DFT results

Formula  Space group  Theory  Result
Bi2MgMnS4Cl2  C2/m  r²SCAN  electron mass (along b) 0.28 m_e; electron mass (at 11° from [10−1]) 1.0 m_e; electron mass (at 5° from [101]) 1.9 m_e
Ni6AsTe2  I4mm  r²SCAN  elastic constant (C11) 171 GPa; elastic constant (C12) 45.0 GPa; elastic constant (C13) 117 GPa; elastic constant (C33) 164 GPa; elastic constant (C44) 63.6 GPa; elastic constant (C66) 21.8 GPa
Co2(TeO3)Br2  Pccn  r²SCAN+U+rVV10  volume 19.9 Å³ per atom
Ca2TaMoO6  P2_1/c  r²SCAN+U  elastic constant (C11) 269 GPa; elastic constant (C12) 151 GPa; elastic constant (C13) 91.6 GPa; elastic constant (C22) 305 GPa; elastic constant (C23) 93.4 GPa; elastic constant (C33) 328 GPa
ScCu3  Pm-3n  r²SCAN  reflectance (450 nm) 53 %; reflectance (550 nm) 67 %; reflectance (633 nm) 66 %; reflectance (650 nm) 65 %
Ruddlesden-Popper Ba4Zr3S10  I4/mmm  r²SCAN+rVV10  elastic constant (C11) 146 GPa; elastic constant (C12) 31.5 GPa; elastic constant (C13) 35.8 GPa; elastic constant (C33) 131 GPa; elastic constant (C44) 26.3 GPa; elastic constant (C66) 31.6 GPa
Sc3AuAl3Ge2  P-62m  r²SCAN  states at the Fermi level per eV per atom of its element (Sc 3d) 1.02; states at the Fermi level per eV per atom of its element (Au 5d) 0.22; states at the Fermi level per eV per atom of its element (Al 3p) 0.30; states at the Fermi level per eV per atom of its element (Ge 4s) 0.045; states at the Fermi level per eV per atom of its element (Ge 4p) 0.23
Rb2PbCdBr6  Fm-3m  r²SCAN+rVV10  energy above hull 65 meV/atom; cohesive energy 2.89 eV/atom; density 4.44 g/cm³; formation energy with spin-orbit coupling -1.366 eV/atom
FeRhIrPt  Pmmm  r²SCAN  electrons per atom (filled shells, Fe 3d) 6.4; band centre from the Fermi level (filled shells, Fe 3d) -3.73 eV; electrons per atom (filled shells, Rh 4d) 8.3; band centre from the Fermi level (filled shells, Rh 4d) -2.90 eV; electrons per atom (filled shells, Ir 5d) 8.0; band centre from the Fermi level (filled shells, Ir 5d) -3.11 eV
Mg2SBr2  R-3m  HSE  calculated band gap 5.03 eV
K3Cu8Se6  C2/m  r²SCAN  colour CIELAB (L*) 57; colour CIELAB (a*) -4; colour CIELAB (b*) 3; colour CIELAB (C*) 5
Cs2Pt3US6  Fmmm  r²SCAN+rVV10  electron effective mass 1.80 electron masses